Computed values

Mn2AlB2 MAB phase in Cmmm (-1% uniaxial strain along [100]) was studied in DFT-PBEsol, where its lowest zone-centre optic mode frequency (negative when imaginary) equals 214.4 cm^-1.
orthorhombic Rh2Ni2Mg3In in Fmmm, no. 69 (+3% (100) biaxial strain, out-of-plane dimension fixed) was studied in DFT (r2SCAN), where its lowest zone-centre optic mode frequency (negative when imaginary) equals 67.13 cm^-1.
rhombohedral BaPbSSe in R3m, no. 160 was studied in DFT (r2SCAN), where its lowest zone-centre optic mode frequency (negative when imaginary) equals 38.60 cm^-1.
Within rVV10, trigonal TaWSe2Te2 in P3m1, no. 156 (+0.5% isotropic strain within the (0001) plane) is found to have a lowest zone-centre optic mode frequency (negative when imaginary) of 18.01 cm^-1.
LaH2Br in R-3m (at 4.5 GPa) was studied in HSE06+D3, where its lowest zone-centre optic mode frequency (negative when imaginary) equals 49.29 cm^-1.
Within DFT-PBEsol, RhPt4Al5 in P4/m is found to have a lowest zone-centre optic mode frequency (negative when imaginary) of 33.74 cm^-1.
Hf2RuAl3 in R-3m was studied in HISS, where its lowest zone-centre optic mode frequency (negative when imaginary) equals 111.5 cm^-1.
Within DFT-PBEsol, Zn5S2Se2Te in R3m (+3% biaxial strain in the (10-10) plane, other dimensions held) is found to have a lowest zone-centre optic mode frequency (negative when imaginary) of 35.93 cm^-1.
tetragonal ScTaO4 in I41/a, no. 88 was studied in MACE-MPA-0 (machine-learned potential), where its lowest zone-centre optic mode frequency (negative when imaginary) equals -40.96 cm^-1.
Within DFT (LDA), Al2BiPTe4 in P2/m is found to have a lowest zone-centre optic mode frequency (negative when imaginary) of -112.3 cm^-1.
Within DFT (r2SCAN), tetragonal Pt8B3C in P4/mmm, no. 123 is found to have a lowest zone-centre optic mode frequency (negative when imaginary) of -202.0 cm^-1.
tetragonal SrCa2LaNi in P4/mmm, no. 123 (-2.25% isotropic strain within the (100) plane) was studied in DFT (r2SCAN), where its lowest zone-centre optic mode frequency (negative when imaginary) equals 48.24 cm^-1.
tetragonal TiPd2 in I4/mmm, no. 139 ([100] axis strained uniaxially by +1%) was studied in DFT (LDA), where its lowest zone-centre optic mode frequency (negative when imaginary) equals 144.6 cm^-1.
Within PET-OMat-S (machine-learned potential), tetragonal ordered Rb0.5Li0.5Cl in P4/nmm, no. 129 is found to have a lowest zone-centre optic mode frequency (negative when imaginary) of 36.93 cm^-1.
BaNi2Al2 in C2/m was studied in MACE-MPA-0 (machine-learned potential), where its lowest zone-centre optic mode frequency (negative when imaginary) equals 55.52 cm^-1.
Within SevenNet-l3i5 (machine-learned potential), Mo2Si3C5 in R3m (-1.5% uniaxial strain along [0001], other dimensions held) is found to have a lowest zone-centre optic mode frequency (negative when imaginary) of 58.01 cm^-1.